Calculated properties

Task: estimate the RPBE result for H diffusion along the Σ5 (210)[001] symmetric tilt grain boundary in fcc Rh (remark: the same calculation in r2SCAN missed its lab check).
Answer: energy of H in the substitutional position above its ground-state configuration there 0.93 eV and relative energy of interstitial H, referenced to the most stable H state there 0.00 eV